Computed values

Calculations on the gas-phase DEA pathway from AsH(SiH3) to the fragment anion SiH3⁻ and its neutral counterpart AsH with ωB97M-V//ωB97X-D3(BJ) (remark: not checked against measurements) yield a thermochemical threshold energy at 0 K of 1.17 eV.
With CCSD(T)//ωB97X-D3(BJ), we obtain for the gas-phase ion-pair formation e⁻ + Me2SO2 → CH3SO2CH2⁺ (rearranged) + H⁻ + e⁻ (parent molecule: dimethyl sulfone) (remark: not checked against measurements) a thermochemical threshold energy at 0 K of 11.24 eV.
Calculations on the electron-induced dipolar dissociation of gaseous CF3CH=CF2 into F⁻ and CF2CHCF2⁺ (parent molecule: 1,1,3,3,3-pentafluoropropene) with CCSD(T)//ωB97X-D3(BJ) (remark: not checked against measurements) yield a thermochemical threshold energy at 0 K of 9.21 eV.
With CCSD(T)//ωB97X-D3(BJ), we obtain for CoCl(PH3)⁻ formation by electron attachment to gas-phase CoCl2(PH3) with loss of a neutral chlorine atom (remark: not checked against measurements; spin-contaminated) a thermochemical threshold energy at 0 K of 2.52 eV.
With B2GP-PLYP-D3(BJ)//ωB97X-D3(BJ), we obtain for the gas-phase dissociative ionization e⁻ + IrCp(CO)(NH3) → IrCp(NH3) + CO⁺ + 2 e⁻ (remark: not checked against measurements) a thermochemical threshold energy at 0 K of 17.20 eV.
With ωB97M-V//ωB97X-D3(BJ), we obtain for the gas-phase dissociative electron attachment e⁻ + GaMe3(NH3) → GaMe2(NH3)⁻ (as loosely held pieces) + CH3 (remark: not checked against measurements) a thermochemical threshold energy at 0 K of 2.68 eV.
Calculations on the gas-phase ion-pair formation e⁻ + tBuSH → tBu⁺ + SH⁻ + e⁻ (parent molecule: tert-butanethiol) with r²SCAN-D4//ωB97X-D3(BJ) (remark: not checked against measurements) yield a thermochemical threshold energy at 0 K of 7.32 eV.
Calculations on the gas-phase dissociative ionization e⁻ + AlCl(NHtBu) → Al(NHtBu)⁺ + Cl + 2 e⁻ with r²SCAN-D4//ωB97X-D3(BJ) (remark: not checked against measurements) yield a thermochemical threshold energy at 0 K of 11.18 eV.
With CCSD(T)//ωB97X-D3(BJ), we obtain for electron-impact ion-pair formation from gas-phase IrF3(NH2) producing IrF3⁻ and NH2⁺ (remark: not checked against measurements; a ground state's spin is unsure) a thermochemical threshold energy at 0 K of 11.22 eV.
Calculations on the gas-phase ion-pair formation e⁻ + AsCl2(NEtMe) → AsCl(NEtMe)⁺ + Cl⁻ + e⁻ with r²SCAN-D4//ωB97X-D3(BJ) (remark: not checked against measurements) yield a thermochemical threshold energy at 0 K of 6.43 eV.
Calculations on the gas-phase ion-pair formation e⁻ + OsOF4 → OsOF3⁺ + F⁻ + e⁻ with r²SCAN-D4//ωB97X-D3(BJ) (remark: not checked against measurements) yield a thermochemical threshold energy at 0 K of 10.87 eV.
With r²SCAN-D4//ωB97X-D3(BJ), we obtain for the GeH2⁺ (weakly bound cluster of fragments) + CF3 + 2e⁻ product channel of electron collisions with GeH2(CF3) in the gas phase (remark: not checked against measurements) a thermochemical threshold energy at 0 K of 11.03 eV.
With ωB97M-V//ωB97X-D3(BJ), we obtain for the gas-phase dissociative ionization e⁻ + Ti(vinyl)Cl3 → Ti(vinyl)Cl2 + Cl⁺ + 2 e⁻ (remark: not checked against measurements) a thermochemical threshold energy at 0 K of 16.80 eV.
With PBE0-D3(BJ)//ωB97X-D3(BJ), we obtain for the gas-phase ion-pair formation e⁻ + RuCl2(CO) → RuCl(CO)⁺ + Cl⁻ + e⁻ (remark: not checked against measurements) a thermochemical threshold energy at 0 K of 8.46 eV.
With ωB97M-V//ωB97X-D3(BJ), we obtain for the gas-phase ion-pair formation e⁻ + SH(NEtMe) → S(NEtMe)⁺ + H⁻ + e⁻ (remark: not checked against measurements) a thermochemical threshold energy at 0 K of 9.71 eV.
Calculations on the gas-phase dissociative ionization e⁻ + AcOtBu → (CH3)3COCO⁺ (as loosely held pieces) + CH3 + 2 e⁻ (parent molecule: tert-butyl acetate) with ωB97M-V//ωB97X-D3(BJ) yield a thermochemical threshold energy at 0 K of 9.58 eV.
With B2GP-PLYP-D3(BJ)//ωB97X-D3(BJ), we obtain for dissociative electron attachment to gas-phase MoO2HCl yielding H⁻ and MoO2Cl (remark: not checked against measurements) a thermochemical threshold energy at 0 K of 2.48 eV.
With r²SCAN-D4//ωB97X-D3(BJ), we obtain for the gas-phase dissociative ionization e⁻ + Sn(OH)(OiPr) → Sn(OH)⁺ + OiPr + 2 e⁻ (remark: not checked against measurements) a thermochemical threshold energy at 0 K of 10.26 eV.
With r²SCAN-D4//ωB97X-D3(BJ), we obtain for dissociative electron attachment to gas-phase C2H5Br yielding H⁻ and CH2BrCH2 (parent molecule: bromoethane) (remark: not checked against measurements) a thermochemical threshold energy at 0 K of 3.29 eV.
With ωB97M-V//ωB97X-D3(BJ), we obtain for Cl-atom loss on electron ionization of gaseous HfCl(NH2)3 (products: Hf(NH2)3⁺ + Cl + 2 e⁻) (remark: not checked against measurements) a thermochemical threshold energy at 0 K of 11.32 eV.
With ωB97M-V//ωB97X-D3(BJ), we obtain for the gas-phase dissociative ionization e⁻ + HNMe2 → CH2NHMe + H⁺ + 2 e⁻ (parent molecule: dimethylamine) a thermochemical threshold energy at 0 K of 17.32 eV.
With PBE0-D3(BJ)//ωB97X-D3(BJ), we obtain for the gas-phase dissociative electron attachment e⁻ + HfH(NMe2) → HfH + NMe2⁻ (remark: not checked against measurements; the spin-orbit correction may lower a closed shell slightly too much) a thermochemical threshold energy at 0 K of 3.68 eV.
With ωB97M-V//ωB97X-D3(BJ), we obtain for the gas-phase dissociative ionization e⁻ + SiClBrI → SiBrI + Cl⁺ + 2 e⁻ (remark: not checked against measurements) a thermochemical threshold energy at 0 K of 15.81 eV.
With ωB97M-V//ωB97X-D3(BJ), we obtain for the gas-phase dissociative electron attachment e⁻ + ZrCl3(NHtBu) → ZrCl3 + NHtBu⁻ (remark: not checked against measurements) a thermochemical threshold energy at 0 K of 3.41 eV.
Calculations on the ionizing electron collision that splits a free RhBr molecule to give Br + Rh⁺ + 2e with CCSD(T)//ωB97X-D3(BJ) (remark: not checked against measurements; includes a large, rough spin-orbit shift; an atom's spin-orbit lowering may be too small) yield a thermochemical threshold energy at 0 K of 10.46 eV.
Calculations on the gas-phase dissociative electron attachment e⁻ + SiMe3(NEtMe) → SiMe3⁻ + NEtMe with PBE0-D3(BJ)//ωB97X-D3(BJ) (remark: not checked against measurements) yield a thermochemical threshold energy at 0 K of 3.08 eV.
Calculations on the gas-phase DEA channel Au(CO) + e⁻ → Au⁻ + CO with r²SCAN-D4//ωB97X-D3(BJ) (remark: not checked against measurements) yield a thermochemical threshold energy at 0 K of -1.17 eV.
Calculations on the gas-phase dissociative electron attachment e⁻ + V(O)Me2 → V(O)Me⁻ + CH3 with r²SCAN-D4//ωB97X-D3(BJ) (remark: not checked against measurements) yield a thermochemical threshold energy at 0 K of 1.35 eV.
With B2GP-PLYP-D3(BJ)//ωB97X-D3(BJ), we obtain for the gas-phase dissociative electron attachment e⁻ + BH2(NMe2) → BH2 + NMe2⁻ (remark: not checked against measurements) a thermochemical threshold energy at 0 K of 5.14 eV.
Calculations on the gas-phase ion-pair formation e⁻ + MoO2Cl2(NMe3) → MoOCl2(NMe3)⁺ + O⁻ + e⁻ with r²SCAN-D4//ωB97X-D3(BJ) (remark: not checked against measurements) yield a thermochemical threshold energy at 0 K of 11.27 eV.
With ωB97M-V//ωB97X-D3(BJ), we obtain for the gas-phase dissociative electron attachment e⁻ + SiHMe2 → SiHMe + CH3⁻ (remark: not checked against measurements) a thermochemical threshold energy at 0 K of 2.58 eV.
Calculations on the gas-phase dissociative electron attachment e⁻ + TeHPh → TeH + Ph⁻ with CCSD(T)//ωB97X-D3(BJ) (remark: not checked against measurements) yield a thermochemical threshold energy at 0 K of 1.56 eV.